{"formula": "W(110) with one threefold-site O atom per two top-layer W atoms (2×1 periodicity)", "case": "surface W atom (bonded to 2 H, O and 10 W; 1.2 Å below the adsorbate-free surface's top heavy atom) beside the adsorbed product of the step H2 → H* + H* (H2 dissociates at a bond to H), coverage 0.88 per nm²", "xc": "r²SCAN ΔSCF on r²SCAN+rVV10 geometries", "remark": "its lab check passed, but had no case like this; the product may have lower forms", "EB(W 4f7/2) (EF = 0, calibrated to one experimental line) [eV]": 31.63, "ΔEB(W 4f7/2) relative to the substrate line [eV]": 0.24, "initial-state contribution to the W 4f7/2 core-level shift relative to the substrate peak [eV]": 0.38, "relaxation contribution to the W 4f7/2 chemical shift with respect to the substrate peak [eV]": -0.14}